Computed values

At the r²SCAN level, Ir4TiHf3Y2 (space group C222) shows an average bond length from Hf to its 4 closest atoms of 2.651 angstrom.